K2Ba2GaBO6 (Cm); PBEsol (remark: doubtful: the cell and its end members may not have kept one structure); excess enthalpy over a mechanical mixture of C2/m KBaBO3 and C2/m KBaGaO3: 31.09 meV atom⁻¹